Calculated properties

Calculations on Ca3La3YS8 (R-3m) with r²SCAN+rVV10 yield an average volume of calcium atoms by Bader partitioning of 13.5 Å³, an average volume of lanthanum atoms by Bader partitioning of 22.0 Å³, an average volume of yttrium atoms by Bader partitioning of 14.4 Å³ and an average volume of sulfur atoms by Bader partitioning of 32.2 Å³.

With DFT (r2SCAN), we obtain for tetragonal Ba2Au3Al4Sn (P-4m2, No. 115) an average volume of barium atoms by Bader partitioning of 25.6 Å³, an average volume of gold atoms by Bader partitioning of 34.4 Å³, an average volume of aluminum atoms by Bader partitioning of 12.2 Å³ and an average volume of tin atoms by Bader partitioning of 30.6 Å³.

With DFT (r2SCAN), we obtain for tetragonal CrFe14Al (P4/mmm, No. 123) an average volume of chromium atoms by Bader partitioning of 11.1 Å³, an average volume of iron atoms by Bader partitioning of 12.2 Å³ and an average volume of aluminum atoms by Bader partitioning of 7.8 Å³.

With r²SCAN+rVV10, we obtain for monoclinic C8H6N4O8 (P2_1/c, No. 14) an average volume of carbon atoms by Bader partitioning of 9.1 Å³, an average volume of hydrogen atoms by Bader partitioning of 5.8 Å³, an average volume of oxygen atoms by Bader partitioning of 14.9 Å³ and an average volume of nitrogen atoms by Bader partitioning of 9.9 Å³.

Calculations on Cu6AlGe (Pmm2) with DFT (r2SCAN) yield an average volume of copper atoms by Bader partitioning of 12.6 Å³, an average volume of aluminum atoms by Bader partitioning of 7.5 Å³ and an average volume of germanium atoms by Bader partitioning of 14.6 Å³.

Calculations on triclinic rhenium(VII) fluoride (ReF7) (P-1, No. 2) with r²SCAN+rVV10 yield an average volume of rhenium atoms by Bader partitioning of 7.8 Å³ and an average volume of fluorine atoms by Bader partitioning of 13.3 Å³.

With DFT (r2SCAN), we obtain for Sr5Ga6O14 (P21/c) an average volume of strontium atoms by Bader partitioning of 17.0 Å³, an average volume of gallium atoms by Bader partitioning of 9.1 Å³ and an average volume of oxygen atoms by Bader partitioning of 16.0 Å³.

With DFT (r2SCAN), we obtain for rhombohedral Ba2PdPtCu6 (R-3m, No. 166) an average volume of barium atoms by Bader partitioning of 27.2 Å³, an average volume of palladium atoms by Bader partitioning of 24.6 Å³, an average volume of platinum atoms by Bader partitioning of 24.3 Å³ and an average volume of copper atoms by Bader partitioning of 16.3 Å³.

With r²SCAN+rVV10, we obtain for monoclinic FrTaBr6 (C2/c, No. 15) an average volume of francium atoms by Bader partitioning of 40.8 Å³, an average volume of tantalum atoms by Bader partitioning of 12.1 Å³ and an average volume of bromine atoms by Bader partitioning of 35.6 Å³.

With r²SCAN+rVV10, we obtain for rhombohedral Rb3CePu3S8 (R-3m, No. 166) an average volume of rubidium atoms by Bader partitioning of 28.6 Å³, an average volume of cerium atoms by Bader partitioning of 19.3 Å³, an average volume of plutonium atoms by Bader partitioning of 20.4 Å³ and an average volume of sulfur atoms by Bader partitioning of 33.5 Å³.

Calculations on monoclinic BiRhO3 (C2/m, No. 12) with DFT (r2SCAN) yield an average volume of bismuth atoms by Bader partitioning of 18.7 Å³, an average volume of rhodium atoms by Bader partitioning of 12.1 Å³ and an average volume of oxygen atoms by Bader partitioning of 11.7 Å³.

Calculations on orthorhombic ScAu7Zn5 (Imm2, No. 44) with DFT (r2SCAN) yield an average volume of scandium atoms by Bader partitioning of 11.7 Å³, an average volume of gold atoms by Bader partitioning of 21.2 Å³ and an average volume of zinc atoms by Bader partitioning of 11.5 Å³.